First-principles data

Calculations on I_Te in WC-type ZrTe (1 out of 18) with r2SCAN+D3(BJ)-ATM yield an electronic density of states near the Fermi level (within about 0.4 eV) of 0.327 states/eV per atom.
With r²SCAN, we obtain for hexagonal CaRh3Ga2 (space group P6/mmm) an electronic density of states near the Fermi level (within about 0.4 eV) of 0.532 states/eV per atom.
With r2SCAN+rVV10, we obtain for a neutral B interstitial in Mo2CoNi (space group I4/mmm) (32-atom cell) an electronic density of states near the Fermi level (within about 0.4 eV) of 0.680 states/eV per atom, a spin polarization near the Fermi level of 23.60 %, a M_tot per cell of 9.831 Bohr magnetons and a largest single-site spin moment (m_max) of 1.397 Bohr magnetons.
Calculations on Ir_Pt (next to 12 Pt) in rhombohedral RhPt4 (space group R-3m) (1 out of 28) with PBEsol yield an electronic density of states near the Fermi level (within about 0.4 eV) of 1.520 states/eV per atom.